When CsTl2NbTe4 in I-42m is calculated with SevenNet-l3i5 (machine-learned potential) (remark: without LO-TO splitting), the highest optical phonon frequency at Γ is 257 cm-1.

We ran DFT-PBEsol on Zr3Pd2Al in P4/mmm (remark: without LO-TO splitting) and found that its highest optical phonon frequency at Γ is 297 cm-1.

When Sc2NiCu6 in C2/m is calculated with DFT-PBEsol (remark: without LO-TO splitting), the highest optical phonon frequency at Γ is 297 cm-1.

When Hf2CuZn6 in P-3m1 is calculated with DFT-PBEsol (remark: without LO-TO splitting), the highest optical phonon frequency at Γ is 278 cm-1.

When IrRhZnAl in F-43m is calculated with DFT-PBEsol (remark: without LO-TO splitting), the highest optical phonon frequency at Γ is 314 cm-1.

When Ti2PtAl3 in Cmmm is calculated with EAM (force field) (remark: doubtful: it relaxed to a cell whose proportions differ from the given one's by over 8%; without LO-TO splitting), the highest optical phonon frequency at Γ is 297 cm-1.

We ran PET-OMAD-S (machine-learned potential) on Sc5ZrRu6 in Immm (remark: without LO-TO splitting) and found that its highest optical phonon frequency at Γ is 277 cm-1.

We ran MACE-MPA-0 (machine-learned potential) on AuSnAs in C2 (remark: without LO-TO splitting) and found that its highest optical phonon frequency at Γ is 204 cm-1.

We ran EAM (force field) on TaW2Mo in Imm2 (remark: without LO-TO splitting) and found that its highest optical phonon frequency at Γ is 237 cm-1.

When SrCaAg2 in P4/mmm is calculated with DFT-PBEsol (remark: without LO-TO splitting), the highest optical phonon frequency at Γ is 173 cm-1.

We ran DFT-PBEsol on K3Cl2I in P-3m1 (remark: without LO-TO splitting) and found that its highest optical phonon frequency at Γ is 169 cm-1.

We ran DFT-PBEsol on CaRhGeSi2 in I4mm (remark: without LO-TO splitting) and found that its highest optical phonon frequency at Γ is 377 cm-1.

We ran MACE-MPA-0 (machine-learned potential) on CoPt2Ni3 in Cm (remark: without LO-TO splitting) and found that its highest optical phonon frequency at Γ is 254 cm-1.

We ran DFT-PBEsol on Fe6Co in R-3m (remark: without LO-TO splitting) and found that its highest optical phonon frequency at Γ is 305 cm-1.

We ran PET-OMat-S (machine-learned potential) on La2PdGa10 in I4/mmm (remark: without LO-TO splitting) and found that its highest optical phonon frequency at Γ is 234 cm-1.

We ran DFT-PBEsol on Ti2MoSb in P4/mmm (remark: without LO-TO splitting) and found that its highest optical phonon frequency at Γ is 285 cm-1.

When Zr2ZnIn in I4/mmm is calculated with PET-OMat-S (machine-learned potential) (remark: without LO-TO splitting), the highest optical phonon frequency at Γ is 192 cm-1.

When PdAg4Sn in C2/m is calculated with DFT-PBEsol (remark: without LO-TO splitting), the highest optical phonon frequency at Γ is 179 cm-1.

We ran PET-OMAD-S (machine-learned potential) on CaYTeSe in R3m (remark: without LO-TO splitting) and found that its highest optical phonon frequency at Γ is 202 cm-1.

When ScCuGa2 in Cmcm is calculated with PET-OMAD-S (machine-learned potential) (remark: without LO-TO splitting), the highest optical phonon frequency at Γ is 250 cm-1.

We ran PET-MAD-S 1.6+D3(BJ) (machine-learned potential) on NbS2F2 in P-1 (remark: without LO-TO splitting) and found that its highest optical phonon frequency at Γ is 583 cm-1.

When Ba2AuSe in Pmmn is calculated with DFT (r2SCAN) (remark: without LO-TO splitting), the highest optical phonon frequency at Γ is 118 cm-1.

When Au4InSn2 in Pbam is calculated with MACE-MPA-0 (machine-learned potential) (remark: doubtful: it relaxed to a cell whose proportions differ from the given one's by over 8%; without LO-TO splitting), the highest optical phonon frequency at Γ is 133 cm-1.

When MnFe5Ni4 in P4mm is calculated with DFT-PBEsol (remark: without LO-TO splitting), the highest optical phonon frequency at Γ is 325 cm-1.